Hg6Te5Se [Pm, No. 6] / r²SCAN / ΔH_mix relative to HgSe (R3m) and HgTe (R3m): 6.432 meV/atom
Hg3Te2Se [Pm] / r²SCAN / ΔH_mix relative to HgSe (R3m) and HgTe (R3m): 8.376 meV/atom